r2SCAN+rVV10 predicts that an N atom (in C7H12HfNO; bonded to 2 C and Hf) of the adsorbed product of the step O-Hf(C5H5)(NMe2)2* + H2O → O-Hf(C5H5)(NMe2)(OH)* + HNMe2 (earlier: HfCp(NMe2)3 binds at O-H and loses NMe2 as HNMe2) on amorphous HfO2 with 6.7 OH per nm² (coverage 0.84 per nm²) (remark: one small patch, and a learned potential made the glass; the product may have lower forms) has a shortest bond length N-C of 1.44 Å, a longest bond length N-C of 1.45 Å, a bond length N-Hf of 2.08 Å and a height above the adsorbate-free surface's top heavy atom of 1.6 Å.